Computed values

r²SCAN run on monoclinic Si in P21/m, monoclinic, substitutional C impurity (CSi) (site 6 of 9), 1 in 36 finished: substitution energy = 1.63 eV
HSE run on NpOS in P4/nmm (remark: doubtful) finished: calculated band gap = 0.00 eV
r²SCAN run on Cd2HgSSe2 in I-4m2, (100) surface, 6.4 Å film finished: surface energy = 0.35 J/m2
r²SCAN run on tetragonal Hf2PdSb3 in P-4m2, tetragonal, Pt on the Pd site (PtPd), 1 in 4 finished: lattice constant a = 3.940 Å, lattice constant c = 8.551 Å, mean distance from the doped site to its 8 nearest neighbours = 2.871 Å, change in volume per atom = -0.035 %
HSE run on tetragonal NbFeNiGa in I-4m2, tetragonal (remark: doubtful: it includes the strain energy of another functional's geometry) finished: formation energy = 0.00 eV/atom
PET-OMat-S (machine-learned potential) run on Hf3TiV2Si4Ge2 in Pmm2 finished: volume = 16.1 Å³/atom
GGA-PBEsol run on Cu4Pd2AuSn in Amm2 finished: volume = 14.0 Å³/atom
r²SCAN run on monoclinic Ag2InSe2S in Cc, monoclinic finished: formation energy = -0.34 eV/atom
OFR2 run on cubic K2TaSnO6 in Fm-3m, cubic, In on the Sn site (InSn), 1 in 4 (remark: doubtful: it includes the strain energy of another functional's geometry) finished: substitution energy = 2.25 eV
HISS run on orthorhombic Zr2TiPt4Si4 in Immm, orthorhombic finished: density of states within about 0.4 eV of the Fermi level = 0.142 states/eV per atom, energy of mixing from Zr3Pt4Si4 and Ti3Pt4Si4 in the Immm structure = 34.68 meV/atom
LAK run on rhombohedral ZrTa3C4 in R-3m, rhombohedral, neutral Ta vacancy defect (VTa) (site 2 of 2), 32-atom cell, from the pure elements (remark: doubtful: it includes the strain energy of another functional's geometry) finished: formation energy = 3.72 eV
r2SCAN+rVV10 run on monoclinic Sr4GeTeI2 in P2/m, monoclinic, P on the Ge site (PGe), 1 in 4 finished: calculated widest gap near the Fermi level = 0.331 eV, calculated gap between filled and empty levels = 0.000 eV